DFT results

At the PBEsol level, a Sc_Ti center (site 1 of 2) in BaSrTi2O6 in #8 (1 out of 6) shows a unit cell dimension a of 5.615 angstrom, a b-axis length of 5.614 angstrom, a lattice parameter c of 7.940 angstrom, an average nearest-neighbor distance at the 6-coordinate dopant site of 2.070 angstrom and a volume change per atom of 2.185 %. As measured, the (110) surface of AlSb (F-43m) has an electron affinity of 3.65 eV (single crystal, (110) face, photoelectric threshold minus gap). At the PBEsol level, the (110) surface of cubic AlSb (t_film = 19.6 Å) shows an electron affinity (EA) of 4.29 eV.